crystal  space group  system  theory  remark  result  expt.
rhombohedral InGaSe₂  R3m, #160  -  SevenNet-0+D3(BJ) (machine-learned potential)  without LO-TO splitting  top optical phonon 254 cm-1  -
W4S7Te  P3m1  +3% uniaxial strain along [11-20]  HSE06@PBE  doubtful: the step to a band edge, which was taken from another method's bands, may not hold here  theoretical band gap 0.66 eV  -
triclinic WMoS₃O  P1, #1  -  TPSS  doubtful: it includes the strain energy of another functional's geometry  energy of formation -0.73 eV/atom  -
monoclinic La₂Cu₂ZnSn  Pc, #7  -  optB86b-vdW  -  density of states within about 0.4 eV of the Fermi level 0.739 states/eV per atom  -
tetragonal Ni₃Cd₂Ga  P4/mmm, #123  -  GGA-PBE  without LO-TO splitting  top optical phonon 210 cm-1  -
hexagonal AlBNAs  P6̄m2, #187  -  r2SCAN+D3(BJ)  -  hole mass (harmonic mean over directions) 0.191 m_e  -
simple cubic Bi  Pm3̄m, #221  -  r²SCAN  -  density of states within about 0.2 eV of the Fermi level 0.545 states/eV per atom; mean Fermi velocity 17.40 10⁵ m/s  -
10H-SiC  P3m1  -  GGA-PBEsol  -  theoretical smallest direct gap 3.005 eV  SiC (3C, F-43m): smallest direct gap 6.0 eV (298 K)
HfSiC2  P3m1  -  MACE-MPA-0 (machine-learned potential)  -  volume 13.3 Å³/atom  -
hexagonal MoSn₂  P6₂22, #180  -  PET-OMAD-S (machine-learned potential)  -  elastic constant C44 61.76 GPa; Poisson's ratio (Hill average) 0.277; longitudinal speed of sound in a polycrystal 4.842 km/s; transverse speed of sound in a polycrystal 2.688 km/s; elastic Debye temperature 333.6 K  -
tetragonal LiScCoH₅  P4/nmm, #129  -  GGA-PBE  -  lowest optical phonon at the zone centre (negative if imaginary) 132.7 cm⁻¹  -
tetragonal LaYAl₂O₆  I4̄2m, #121  +1.6% biaxial strain in the (001) plane  GGA-PBEsol  -  mean electron mass 0.65 m_e  -
monoclinic SnGe₈Si  Cm, #8  +3% biaxial strain in the (001) plane, other dimensions held  GGA-PBE  -  theoretical band gap 0.00 eV  -
In4TeSSe2  -  sheet  MACE-MPA-0 (machine-learned potential)  -  lowest optical phonon at the zone centre (negative if imaginary) 37.98 cm⁻¹  -
CrFeP2O8  P21/m  -  PBE+U  -  energy of formation -2.45 eV/atom  -
rhombohedral Ge₂BiSbTe₅  R3m, #160  -1.6% biaxial strain in the (0001) plane  DFT-LDA  -  volume 29.2 Å³/atom  -